{"compound": "Ba2ZrTiO6", "space_group": "Fm-3m", "system": "neutral Ti interstitial, 40-atom cell, from the pure elements", "method": "PBEsol", "formation energy E_f [eV]": 4.52}
{"compound": "rhombohedral AgPdPtB", "space_group": "R3m, rhombohedral", "system": "neutral vacancy on the Pt sublattice (V(Pt)), 28-atom host supercell, chemical potentials taken from the elemental phases", "method": "PET-MAD-S 1.6 (machine-learned potential)", "formation energy E_f [eV]": 1.48}
{"compound": "tetragonal Co₂CeP₂", "space_group": "I4/mmm, tetragonal", "system": "neutral vacancy on the Co sublattice (V(Co)), 25-atom host supercell, chemical potentials taken from the elemental phases", "method": "PBEsol", "formation energy E_f [eV]": 1.06}
{"compound": "In3AlN4", "space_group": "Pmn21", "system": "neutral N vacancy (site 1 of 4), 32-atom cell, from the pure elements", "method": "PBEsol", "formation energy E_f [eV]": 1.45}